| compound | symmetry | case | functional | remark | formation enthalpy [eV] |
|---|---|---|---|---|---|
| TaPdNiTe3 | - | neutral Pd-on-Ni antisite in a sheet, 36-atom cell, from the pure elements | PBEsol | - | 0.17 |
| BiSb₅Te₉ | P3m1 | neutral V_Te (site 1 of 9), 45-atom cell, from the pure elements | MACE-MPA-0+D3(BJ) (machine-learned potential) | - | 1.40 |
| ZrRhAs | P31m | neutral As_Rh, 27-atom cell, from the pure elements | HSE06 | doubtful: it includes the strain energy of another functional's geometry | 2.69 |
| Sr4SnP | P4/mmm | neutral Sn-on-P antisite, 24-atom cell, from the pure elements | HSE06 | doubtful: it includes the strain energy of another functional's geometry | 1.01 |
| Pb₇S₅SeTe | Imm2 | neutral V_Pb (site 2 of 7), 28-atom cell, from the pure elements | r2SCAN+SOC | doubtful: it includes the strain energy of another functional's geometry | 2.02 |
| Hf₂ZrS₄Te₂ | P3̄m1 | neutral V_Te, 36-atom cell, from the pure elements | vdW-DF | doubtful: it includes the strain energy of another functional's geometry | 2.50 |
| Sc₂Hf₂Zr | R3̄m | neutral Hfᵢ, 35-atom cell, from the pure elements | PBEsol | doubtful: a label or description may not fit the structure that was computed | 2.55 |
| Fe₂Ni₉Zn | P4/mmm | neutral V_Ni (site 4 of 4), 48-atom cell, from the pure elements | PET-OMat-S (machine-learned potential) | - | 1.55 |
| Au₅Cu₇ | C2/m | neutral V_Cu (site 4 of 4), 36-atom cell, Au-rich | BEEF-vdW | doubtful: it includes the strain energy of another functional's geometry | 0.45 |
| SrTa2O6 | P4/mmm | neutral Sr interstitial, 36-atom cell, from the pure elements | HSE06 | doubtful: it includes the strain energy of another functional's geometry | -1.97 |
| VMnIr₂ | P4/mmm | neutral Ir_V, 32-atom cell, from the pure elements | SevenNet-l3i5 (machine-learned potential) | - | 1.07 |
| InGaSeTe | P3m1 | neutral Ga-on-In antisite (site 3 of 3), 36-atom cell, from the pure elements | PBEsol | doubtful: it includes the strain energy of another functional's geometry | -0.10 |